Calculated properties

Q: What does r²SCAN give for an O vacancy with added Cl near the interface of amorphous Al2O3 on amorphous InGaZnO4 (1.5 Å into the amorphous InGaZnO4 from interface 1) (remark: one site in one model; the carrier is trapped on other atoms nearby; not checked against measurements)?
A: The Cl binding energy at fixed charge state q = +1 (free-atom reference, positive = bound) is 3.77 eV.

Q: What does r²SCAN give for slip by 1/6[11-2] on (111) in ZnS [F-43m] (in the glide set, with 10×10²⁰ free electrons per cm³) (remark: not checked against measurements)?
A: The unstable stacking-fault energy, relaxed only along the normal is 758 mJ/m², the position of the unstable stacking fault as a fraction of the slip vector (normal relaxation only) is 0.5, the ideal shear strength (atoms relaxed only normal to the slip plane) is 11.58 GPa and the generalised stacking fault energy at complete slip, with relaxation restricted to the normal direction is 22.1 mJ/m².

Task: estimate the r2SCAN+rVV10//rev-vdW-DF2 result for the decomposition of surface-bound CH2CNCH to surface-bound CHCNCH and hydrogen adatom on Ir(111) (remark: not checked against measurements).
Answer: ΔE_rxn (species adsorbed separately) -0.35 eV

Q: What does r2SCAN on HSE06 geometries give for a hafnium–oxygen divacancy in ordered Hf0.5Zr0.5O2 [Pc, #7] (polar orthorhombic phase, Hf and Zr in alternate (001) planes, charge -1, spin 1/2, on the O site with 2 Hf and 1 Zr at a mean 2.11 Å, about C1 symmetry, nucleus: Zr with 7 O at 2.04 to 2.29 Å, 2.1 Å from the atom with the most spin) (remark: this charge is never the stable one)?
A: The ⁹¹Zr quadrupole coupling constant C_Q is -25.2 MHz and the spin density integrated over the atom's Voronoi cell is -0.015 electrons.

Q: What does transition-state theory on optB88-vdW//r2SCAN+rVV10 give for the reaction [C4H9O3P]H* + MoCl5 → [C4H9O3P]MoCl4* + HCl at a full inhibitor layer of butylphosphonic acid (bound by BuPO3H2 → PC4H10O3* + ½ H2; 5.4 per nm²) on bare Cu(111) slab (1.48 nm² cell, gas at 10 Pa) (remark: not checked against measurements; from a constrained structure, not a true saddle; with estimated vibrations)?
A: The log10 of the reaction probability at 400 °C is -25.9.

Task: estimate the PBEsol on HSE06 geometries result for an O interstitial adjacent to an O interstitial in beta-Ga2O3 [C2/m, #12] (charge +1, spin 1/2, about C1 symmetry) (remark: this charge is never the stable one).
Answer: total gallium spin population 0.00 electrons and total oxygen spin population 1.00 electrons

Task: estimate the ωB97X-D3(BJ) result for Al(CH3)2Cl + SiH2 → Al(SiH2CH3)(CH3)Cl (insertion, gas phase).
Answer: Al–C bond distance (reacting bond, first reactant) 1.94 Å, Al–C Mayer bond order in the first reactant (reacting bond) 1.10 and first reactant's Hirshfeld charge on aluminum 0.58 e

Task: estimate the RPBE-D3//r2SCAN+rVV10 result for NH adsorbed on the hydroxylated (0001) surface of α-Al2O3, with 15.3 bridging OH groups per nm² (coverage 0.73 per nm², intact) (remark: not checked against measurements; at best metastable, as a reacted form is lower in r2SCAN+rVV10).
Answer: adsorption energy (negative if bound) -0.56 eV

Q: What does r²SCAN give for Sc,W-codoped polar orthorhombic HfO2 (Pca2₁) with 6.25% Sc and 3.12% W on the cation sites (stress-free, one quasi-random Hf29Sc2WO64 cell) (remark: not checked against measurements)?
A: The B_H is 209 GPa and the VRH shear modulus is 114 GPa.

Task: estimate the rev-vdW-DF2 result for SiF adsorbed on Si-terminated TaSi2(10-12) (remark: this method missed its lab check).
Answer: formation energy (gas-phase references: HF, SiH4, H2) -1.77 eV

Task: estimate the PBE0-D3(BJ)//ωB97X-D3(BJ) result for InH(OH)⁻ formation through loss of neutral OH in DEA to gaseous InH(OH)2 (remark: not checked against measurements).
Answer: thermochemical threshold E_th(0 K) 1.95 eV

Task: estimate the r2SCAN+rVV10 result for an O atom (bonded to O and Si of the surface; accepting an H bond from O) of adsorbed atomic O on α-cristobalite SiO2(101) with 2.4 OSiMe3 and 2.4 OH per nm² (coverage 0.61 per nm²) (remark: one of several forms of this termination; at best metastable, as a reacted form is lower; a bond of the surface opens).
Answer: bond length from adsorbate O to surface O 1.49 Å, length of the O-Si bond to the substrate 1.68 Å, hydrogen-bond distance to the H of the donor O–H group 2.24 Å and perpendicular height above the outermost heavy atom of the adsorbate-free substrate -4.0 Å

Q: What does LDA give for AlN (wurtzite), Mg content 4.17% and V content 2.08% of cation sites (stress-free, one quasi-random Al45Mg2VN48 cell, single domain) (remark: not checked against measurements)?
A: The stiffness matrix element C11 is 380 GPa, the stiffness matrix element C12 is 143 GPa, the stiffness matrix element C13 is 114 GPa, the stiffness matrix element C33 is 344 GPa and the stiffness matrix element C44 is 111 GPa.

Q: What does RPBE on rescaled r2SCAN geometries give for a free-standing 1.9 nm thick (10-10) film of Os [P63/mmc] (16 atomic layers, both faces Os-terminated and cut 0.79 Å above the next layer) (remark: functionals differ widely on its moments)?
A: The maximum atomic magnetic moment is 0.14 Bohr magnetons, the minimum local magnetic moment (negative if antiparallel to the largest) is -0.01 Bohr magnetons and the net magnetic moment per 16-atom cell (sum of atomic moments) is 0.28 Bohr magnetons.

Q: What does harmonic transition-state theory on rev-vdW-DF2 give for the dissociation of Al(acac)(CH3)2* into Al(CH3)2* and acac* on Al/Rh-terminated RhAl(110) (acac: acetylacetonate) (remark: this method missed its lab check on barriers; only an estimate, as no saddle converged)?
A: The log10 k_fwd (s⁻¹) at 200 °C is 2.8, the log10 k_fwd (s⁻¹) at 300 °C is 5.0, the log10 k_fwd (s⁻¹) at 400 °C is 6.6, the log10 of the site-normalized backward rate constant in s⁻¹ at unit coverages, 300 °C is 9.6 and the log10 of the reactive sticking probability at 300 °C is -2.8.

Task: estimate the r2SCAN+rVV10 result for 4H-SiC(0001), with one H on each top Si atom, after adsorbing 3.1 HCl per nm² (0.98 nm² cell) (remark: a rebuilt layer, which a real surface needn't reach; on the hexagonally stacked one of this polytype's two terraces; this method missed its lab check on level shifts).
Answer: valence band maximum of the slab's upper half relative to vacuum -6.86 eV and conduction band minimum of the slab's upper half relative to vacuum -3.73 eV

Task: estimate the r2SCAN+rVV10//rev-vdW-DF2 result for the step RuO3(OH)* + H* → RuO3* + H2O* on RuAl(100) with Al termination (remark: the same calculation in rev-vdW-DF2 missed its lab check; a much lower path may exist; probably too high; only an estimate, as no saddle converged).
Answer: activation barrier with respect to the separately adsorbed reactants 2.41 eV

Task: estimate the PBE0-D3(BJ) on r2SCAN+rVV10 geometries result for the reaction Si-O + H2O → Si-OH + H-O of one molecule with one Si-O bond in amorphous-phase La2Si2O7 (at one 1.59 Å bond picked as typical, with the attacked Si bonded to 4 O, and the leaving O to 1 Si and 2 La at angles of 95° and 119° to the bond) (remark: barely checked against measurements; a learned potential made the glass; other bonds change too; probably about 0.2 eV too low, to judge by coupled cluster on molecules; the search is unsure in glasses with a metal; the attacked bond doesn't fully break).
Answer: E_TS (vs. free gas + empty glass) 1.15 eV and E_act with respect to the molecule's most favorable state next to the bond 0.95 eV

Task: estimate the r2SCAN+rVV10 on r2SCAN geometries result for an K atom inserted into amorphous Al3O3N (Fermi level at mid-gap) (remark: not checked against measurements; a learned potential made the glass).
Answer: thermodynamically stable charge state 1 e

Task: estimate the r²SCAN result for an O atom (bonded to 1 In and 2 Ga; 2.96 Å from the defect) at an O vacancy holding one H (charge -1; as H on metal; the missing O was bonded to 1 In, 1 Ga and 1 Zn; nearest metals Ga at 1.9 Å, Zn at 1.9 Å, In at 2.2 Å, In at 3.5 Å and Ga at 3.5 Å) in amorphous multicomponent oxide with In, Ga and Zn cations in a mole ratio of 2:1:2 (remark: not checked against measurements; a learned potential made the glass; it may ionize in a larger cell; metals trap two of the electrons, and in HSE06 such forms are almost never as stable as charge +1; without the cell's charged background, about 0.2 eV higher per unit of positive charge; with the core hole its sign may differ).
Answer: initial-state ΔBE(O 1s) vs. the O mean in the defect-free film 0.21 eV and initial-state O 1s core-level shift (CLS) from the same atom's binding energy in the pristine structure 0.06 eV

Q: What does PBEsol (partly with r2SCAN force constants) + T-matrix and Boltzmann transport give for I substituting for As in GaAs (charge +2, no free-carrier scattering) (remark: the same calculation in r2SCAN missed its lab check on dopants that give free carriers; the defect's scattering is probably a little low)?
A: The defect concentration for a 10% reduction in lattice thermal conductivity at 300 K is 8.3e+18 cm^-3 and the defect concentration for a 50% reduction in lattice thermal conductivity at 300 K is 1.4e+20 cm^-3.

Q: What does r²SCAN give for a B interstitial defect in polar orthorhombic ZrO2?
A: The d_min(B–O), q = +3 is 1.37 Å and the d_min(B–O), q = -1 is 1.47 Å.

Task: estimate the dielectric-dependent range-separated hybrid r2SCAN result for Mo_N(inner) in freestanding 1L MoSi2N4 (remark: such values missed their lab check).
Answer: donor level (+/0) above E_v 0.49 eV, donor level (+/0) below E_c 2.36 eV, (+1/0) transition level referenced to vacuum -5.54 eV, acceptor level (0/−) above E_v 2.24 eV, acceptor level (0/−) below E_c 0.61 eV and (0/-1) transition level referenced to vacuum -3.79 eV

Q: What does r2SCAN with HSE06 band edges give for an Ag interstitial defect in Si2ON2 [Cmc21, #36] (remark: a lower state may be missing; the carriers may be the host's own)?
A: The zero-phonon line for hole capture in charge state -1 is 4.95 eV, the reorganisation energy λ for hole capture by a centre of charge -1 is 1.81 eV, the mean phonon energy ħω for hole capture at q = -1 is 55 meV, the classical hole capture barrier from the configuration coordinate diagram (initial charge -1) is 1.36 eV and the free-to-bound emission linewidth at 300 K (hole capture in charge state -1) is 0.84 eV.

Q: What does ωB97M-V//ωB97X-D3(BJ) give for the gas-phase dissociation SiCl3(OiPr)⁺ → SiCl3⁺ + OiPr (remark: not checked against measurements)?
A: The 0 K dissociation energy is 2.80 eV.

Task: estimate the transition-state theory on optB88-vdW//r2SCAN+rVV10 result for bis(cyclopentadienyl)cobalt adsorbed on a full inhibitor layer of aniline (bound by aniline → C6H6N* + ½ H2; 2.0 per nm²), less one molecule per cell, on bare Co(0001) slab (1.47 nm² cell) (remark: not checked against measurements; with estimated vibrations).
Answer: Arrhenius parameter E_a of molecular desorption at 250 °C 1.07 eV, lg(k_des/s⁻¹), molecular desorption, T = 150 °C 3.7, lg(k_des/s⁻¹), molecular desorption, T = 250 °C 6.2 and lg(k_des/s⁻¹), molecular desorption, T = 350 °C 7.8

Q: What does PBE0-D3(BJ) give for the gas-phase reaction SiH3(nBu) → SiH3 + nBu?
A: The bond strength as the dissociation enthalpy at T = 298 K is 340.9 kJ mol⁻¹ and the ΔS_rxn at 298 K and 1 bar is 178 J/(mol K).

Task: estimate the r2SCAN+rVV10 with spin–orbit coupling result for N substitutional at the Se site of freestanding single-layer 1T-SnSe2 (remark: such values missed their lab check).
Answer: acceptor level (0/−) above E_v 0.72 eV, acceptor level (0/−) below E_c 0.35 eV and (0/-1) transition level referenced to vacuum -5.57 eV

Q: What does LAK + Boltzmann transport with a constant mean free path give for L21 ScAg2In (r2SCAN structure) (remark: the same calculation in r2SCAN missed its lab check; the mean Hall coefficient's sign depends on the scattering that is assumed)?
A: The initial slope dρ_H/dB of the ordinary Hall resistivity at 295 K (negative if electron-like) is 0.177 ×10⁻¹⁰ m³/C.

Task: estimate the r²SCAN result for an In atom (bonded to 5 O at 2.08 to 2.23 Å) in amorphous multicomponent oxide with In, Ga and Zn cations in a mole ratio of 4:2:3 (defect-free, quenched sample 2) (remark: such values missed their lab check, which had only other elements; a learned potential made the glass).
Answer: ¹¹⁵In nuclear quadrupole coupling constant (C_Q) -91 MHz and EFG tensor asymmetry 0.77

Task: estimate the B3LYP-D4/C-PCM with no outer waters result for [Al(C6H5O)(H2O)5]²⁺ dissolved in water (octahedral, singlet, ligand bound by 1 phenolic O; ligand, in any protonation state: phenolate).
Answer: highest harmonic frequency 3806 cm-1

Task: estimate the PBE0-D3(BJ)/SMD//B3LYP-D4 result for HF attack on a Si(OSiH3)(OH)F-OSiH3 cluster representing SiO2 with Si–O bond rupture in aqueous medium (3 further explicit waters, etchant at 1 mol/L, associative path) (remark: this method missed its lab check).
Answer: ΔG(separated reactants → product complex) at 25 °C 20.9 kJ mol⁻¹